Computed values

Formula	Case	Theory	Remark	Result
α-cristobalite SiO₂(101) with 4.9 Q³ silanols/nm²	O atom (in CHCl2HfO2; bonded to C and Hf; one of 2 alike) of the adsorbed product of the step O-HfCl3* + HCOOH → O-HfCl2(O2CH)* + HCl (earlier: HfCl4 binds at O-H and loses Cl as HCl), adsorption density 0.61 nm⁻²	r2SCAN ΔSCF on r2SCAN+rVV10 geometries	its lab check passed, but had no case like this; the product may have lower forms	O 1s XPS binding energy referred to the vacuum level of the surface before adsorption and calibrated to a single measured peak 538.53 eV; oxygen 1s core-electron binding energy shift (ΔCEBE) from the same level in the substrate 0.56 eV; initial-state part of BE(O 1s) − BE(substrate O 1s) 0.58 eV; core-hole screening contribution to the O 1s BE shift relative to the substrate signal -0.02 eV
hydroxylated monoclinic HfO2(-111), with 2.3 terminal OH and 2.3 bridging OH per nm²	O atom (in C2F3O2; bonded to C, and to Hf of the surface; one of 2 alike) of the adsorbed product of the step OH* + CF3COOH → O2CCF3* + H2O, coverage 0.76 per nm²	r2SCAN ΔSCF on r2SCAN+rVV10 geometries	its lab check passed, but had no case like this; the product may have lower forms	O 1s XPS binding energy referred to the vacuum level of the surface before adsorption and calibrated to a single measured peak 537.64 eV; oxygen 1s core-electron binding energy shift (ΔCEBE) from the same level in the substrate 2.44 eV; initial-state part of BE(O 1s) − BE(substrate O 1s) 1.33 eV; core-hole screening contribution to the O 1s BE shift relative to the substrate signal 1.11 eV
pristine (0001) facet of α-phase Al₂O₃	O atom (bonded to H and C, and to Al of the surface) of intact adsorbed EtOH, adsorption density 0.73 nm⁻²	PBEsol ΔSCF on r2SCAN+rVV10 geometries	-	O 1s XPS binding energy referred to the vacuum level of the surface before adsorption and calibrated to a single measured peak 539.87 eV; oxygen 1s core-electron binding energy shift (ΔCEBE) from the same level in the substrate 4.41 eV